First-principles data

Within HSE06, CuAgSc2S4 (space group P2221, no. 17) (2 + 2 superlattice) is found to have a mean distance from Ag to its 4 nearest neighbours of 2.556 Å.

Within HSE06, NaAgCd2In2S6 (space group Pc, no. 7) (2 + 2 superlattice) is found to have a mean distance from Ag to its 4 nearest neighbours of 2.598 Å and a mean distance from Na to its 4 nearest neighbours of 2.699 Å.